First-principles data

HSE06 + spin-orbit coupling predicts that the In<sub>0.25</sub>Al<sub>0.4375</sub>Ga<sub>0.3125</sub>N/GaN interface on a (0001) ZnO substrate has a conduction band lineup (GaN measured from In<sub>0.25</sub>Al<sub>0.4375</sub>Ga<sub>0.3125</sub>N) of 0.157 eV.